Simulation summary

With r²SCAN, we obtain for B32 NaIn a magnetic moment per atom of 0.0 μB/atom.
With r²SCAN, we obtain for YbAg5 (space group F-43m) a magnetic moment per atom of 0.0 μB/atom.
With HSE06, we obtain for monoclinic YHfTaO<sub>6</sub> (space group Pc) a magnetic moment per atom of 0.0 μB/atom.
Calculations on tetragonal Na<sub>3</sub>SrAu (space group P4mm) with r2SCAN+rVV10 yield a magnetic moment per atom of 0.0 μB/atom.
Calculations on orthorhombic YbNiIn<sub>4</sub> (space group Cmcm) with r²SCAN yield a magnetic moment per atom of 0.0 μB/atom.
Calculations on orthorhombic SrCaSi (space group Pnma) with HSE06 yield a magnetic moment per atom of 0.0 μB/atom.
With r²SCAN, we obtain for orthorhombic Na<sub>4</sub>AuPb (space group Fmmm) a magnetic moment per atom of 0.0 μB/atom.
With r2SCAN+rVV10, we obtain for CuHfTaS5 (space group P21/m) a magnetic moment per atom of 0.0 μB/atom.
With r2SCAN+rVV10, we obtain for apatite-type strontium chlorophosphate a magnetic moment per atom of 0.0 μB/atom.
Calculations on orthorhombic ErMoC<sub>2</sub> (space group Pnma) with r²SCAN (remark: 4f moments left out) yield a magnetic moment per atom of 0.0 μB/atom.
With r²SCAN, we obtain for monoclinic NbWO<sub>4</sub> (space group P2<sub>1</sub>) a magnetic moment per atom of 0.0 μB/atom.
With r²SCAN, we obtain for SrGeP2 (space group I-42d) a magnetic moment per atom of 0.0 μB/atom.
With HSE06, we obtain for CdGeO3 ilmenite (space group R-3) a magnetic moment per atom of 0.0 μB/atom.
Calculations on monoclinic W<sub>3</sub>NiP<sub>2</sub> (space group P2<sub>1</sub>/m) with r²SCAN yield a magnetic moment per atom of 0.0 μB/atom.
Calculations on cubic PdAgZn<sub>2</sub> (space group Fm-3m) with r²SCAN yield a magnetic moment per atom of 0.0 μB/atom.
With r²SCAN, we obtain for orthorhombic LiTi<sub>4</sub>Si<sub>4</sub> (space group Immm) a magnetic moment per atom of 0.0 μB/atom.
With r2SCAN+rVV10, we obtain for triclinic BiAlCl<sub>6</sub> (space group P-1) a magnetic moment per atom of 0.0 μB/atom.
With r²SCAN, we obtain for hexagonal Rb<sub>4</sub>ZnO<sub>3</sub> (space group P6<sub>3</sub>/mmc) a magnetic moment per atom of 0.0 μB/atom.
Calculations on NaPtSb (space group F-43m) with PBEsol yield a magnetic moment per atom of 0.0 μB/atom.
Calculations on orthorhombic ScInS<sub>2</sub>Cl<sub>2</sub> (space group Pmmn) with r²SCAN yield a magnetic moment per atom of 0.0 μB/atom.
Calculations on monoclinic NaSbS2 (space group C2/c) with r²SCAN yield a magnetic moment per atom of 0.0 μB/atom.
With PBEsol, we obtain for ScCl2 (space group R3m) (remark: the magnetic order is undecided) a magnetic moment per atom of 0.3 μB/atom.
With r²SCAN, we obtain for rhombohedral Sc<sub>2</sub>(SeO<sub>3</sub>)<sub>3</sub>·3H<sub>2</sub>O (space group R3c) a magnetic moment per atom of 0.0 μB/atom.
Calculations on monoclinic LiZnBO<sub>3</sub> (space group C2/c) with r²SCAN yield a magnetic moment per atom of 0.0 μB/atom.
With r²SCAN, we obtain for Ni3TeO6 (space group R3) (remark: the magnetic order is undecided) a magnetic moment per atom of 0.0 μB/atom.
With r²SCAN, we obtain for ZnAlAsTe (space group R3m) a magnetic moment per atom of 0.0 μB/atom.
Calculations on tetragonal BaBiPo<sub>8</sub> (space group I4mm) with r2SCAN+rVV10 yield a magnetic moment per atom of 0.0 μB/atom.
Calculations on rhombohedral NaLaHgSe<sub>3</sub> (space group R3m) with r2SCAN+rVV10 yield a magnetic moment per atom of 0.0 μB/atom.
Calculations on trigonal BaHfWO<sub>6</sub> (space group P312) with r²SCAN yield a magnetic moment per atom of 0.0 μB/atom.
With r2SCAN+rVV10, we obtain for CsRh2P2 (space group I4/mmm) a magnetic moment per atom of 0.0 μB/atom.
With r²SCAN, we obtain for rhombohedral HoBiHg<sub>2</sub>O<sub>6</sub> (space group R-3) (remark: 4f moments left out) a magnetic moment per atom of 0.0 μB/atom.
With r²SCAN, we obtain for hexagonal LuAgO<sub>2</sub> (space group P6<sub>3</sub>/mmc) a magnetic moment per atom of 0.0 μB/atom.